- Cs₂PbSeSO₈ (space group R3m, rhombohedral): DFT (LDA) (remark: doubtful: it includes the strain energy of another functional's geometry) formation energy -1.71 eV/atom
- Bi₆S₂Se₂Te₅ (space group C2/m, monoclinic): PET-MAD-S 1.6+D3(BJ) (machine-learned potential) formation energy -0.36 eV/atom
- Al₅N₄Sb (space group R3m, rhombohedral): DFT (LDA) formation energy -1.30 eV/atom
- MnSc₂O (space group R3m, rhombohedral): DFT (LDA) (remark: doubtful: it includes the strain energy of another functional's geometry) formation energy -1.47 eV/atom
- ordered Hf₀.₅Ti₀.₅Ag (space group P4mm, tetragonal): DFT (LDA) formation energy -0.12 eV/atom
- Ca₃PbTe₂Br₄ (space group Pm, monoclinic): r²SCAN+rVV10 formation energy -1.93 eV/atom
- ScCu₂In₃ (space group P6/mmm, hexagonal): DFT-PBEsol formation energy 0.00 eV/atom
- LiHTe (space group P2₁/m, monoclinic): DFT-HSE06 (remark: doubtful: it includes the strain energy of another functional's geometry) formation energy -0.39 eV/atom
- tungsten digermanide (WGe₂) (space group P6₂22, hexagonal): DFT-r2SCAN formation energy 0.22 eV/atom
- ordered AgSn₀.₅Ge₀.₅Te₂ (space group Fmm2, orthorhombic): DFT-r2SCAN formation energy -0.09 eV/atom
- MgAg₂SiSe₄ (space group I4̄2m, tetragonal): DFT (LDA) (remark: doubtful: it includes the strain energy of another functional's geometry) formation energy -0.43 eV/atom
- Ge₃C (space group C2/m, monoclinic): DFT-HSE06 (remark: doubtful: it includes the strain energy of another functional's geometry) formation energy 0.44 eV/atom
- Al5Si (space group P-62m): revTPSS formation energy 0.07 eV/atom
- Fe₂Co₃Mn (space group P4mm, tetragonal): DFT-r2SCAN formation energy 0.04 eV/atom
- Pb₃S₂Se (space group P4/mmm, tetragonal): WC (remark: doubtful: it includes the strain energy of another functional's geometry) formation energy -0.54 eV/atom
- BaZn4Si3 (space group P4/mmm): DFT-HSE06 (remark: doubtful: it includes the strain energy of another functional's geometry) formation energy -0.17 eV/atom
- Fe₅W₃ (space group R32, rhombohedral): PET-OMat-S (machine-learned potential) formation energy 0.14 eV/atom
- BaCaSe2 (space group P63/mmc): DFT-HSE06 formation energy -2.20 eV/atom
- B3AlP2Sb2 (space group P3m1): DFT-HSE06 formation energy 0.04 eV/atom
- Zr2AlC (space group R3m): SevenNet-0 (machine-learned potential) formation energy -0.67 eV/atom
- PtZn2Cu4 (space group I4/mmm): MACE-MPA-0 (machine-learned potential) formation energy -0.12 eV/atom
- BaPtAs₂ (space group Cmcm, orthorhombic): DFT (LDA) (remark: doubtful: it includes the strain energy of another functional's geometry) formation energy -0.90 eV/atom
- ordered Mg₀.₂₅Cd₀.₂₅Zn₀.₅O (space group P4̄2m, tetragonal): SevenNet-0 (machine-learned potential) formation energy -1.63 eV/atom
- Sc₂TiAlO (space group P4/mmm, tetragonal): r²SCAN+D3(BJ) (remark: doubtful: it includes the strain energy of another functional's geometry) formation energy -1.50 eV/atom